First-principles data

## HfTi4N in C2/c
r²SCAN results
theoretical energy gap: 0.00 eV

## Mg2Ni3Si in R-3m, (01-15) surface, no spin
r2SCAN+rVV10 results
specific surface energy: 2.12 J m-2

## F9 Nb1 Se1 in R3, rhombohedral
r2SCAN+rVV10 results
theoretical energy gap: 5.81 eV

## Ba1 P3 Pt2 in P21/c, monoclinic
r2SCAN+rVV10 results
mean atomic volume: 22.4 Å³ per atom

## hexagonal LiZnSb in P63mc, (10-11) surface
r²SCAN results
specific surface energy: 0.57 J m-2

## F4 Na2 Pd1 in P21/c, monoclinic
HSE06 results
theoretical min. direct gap: 3.67 eV
theoretical SOC-corrected band gap: 3.61 eV

## Al2 Hf1 O5 in Cmcm, orthorhombic, Be(Al) defect
the study of a defect (r2SCAN, against HSE06's band edges) results
energy of formation of the defect with the Fermi energy at the gap centre, in the growth limit that favours it: 0.26 eV

## N48 Rh1 W23 in C222, orthorhombic
r²SCAN results
theoretical energy gap: 0.00 eV

## BaV4O9 in P2/c
r2SCAN+U results
compression modulus: 89 GPa

## Cd32O30(O2)F in R-3m, no spin
r²SCAN results
mean atomic volume: 13.1 Å³ per atom

## O10 Sn3 Sr4 in I4/mmm, tetragonal
r²SCAN results
compression modulus: 147 GPa

## In1 Mo3 Te3(10-10) in P63/m, hexagonal
r²SCAN results
specific surface energy: 0.11 J m-2

## Mn2Te3O8 in C2/c
HSE06 results
theoretical min. direct gap: 3.65 eV

## N6 Ta3 Zr1 in Pmc21, orthorhombic
r²SCAN results
mean atomic volume: 10.2 Å³ per atom

## Hf1 Ta1 Te1 in P4/nmm, tetragonal
r²SCAN results
formation enthalpy: -0.51 eV per atom

## C1 Cr1 V3 in C2/m, monoclinic
OFR2 results
formation enthalpy: -0.30 eV per atom

## Sr8Ca15ZnSb16 in Cm
HSEsol results
total magnetic moment per atom: 0.00 Bohr magnetons per atom

## SrCu3Si2 in P6/mmm
r²SCAN results
compression modulus: 94 GPa

## Co3 Fe8 O16 Zn1 in P-4m2, tetragonal
r2SCAN+U results
mean atomic volume: 10.8 Å³ per atom

## ZnBe3Se4 in P-43m, Bi on Se's site
r2SCAN, against HSE06's band edges results
donor level below the CBM: 2.65 eV
acceptor ionization energy: 1.84 eV
deepest defect level measured from the nearest band edge: 1.72 eV

## CaAl(HPO4)(PO4)·2H2O(0 0 1) in P21, monoclinic, alt. termination
r2SCAN+rVV10 results
specific surface energy: 0.63 J m-2

## Ce2 Zn1 in C2/c, monoclinic
r²SCAN results
total magnetic moment per atom: 0.53 Bohr magnetons per atom

## colquiriite-type LiSrAlF6(10-10)
r2SCAN+rVV10 results
electron affinity at the semilocal level: 1.07 eV
semilocal ionisation potential IP = E_vac − EV: 9.39 eV

## Ba4Ca3 in I4/mmm
r²SCAN results
elastic shear modulus: 7 GPa
modulus of elasticity in tension: 19 GPa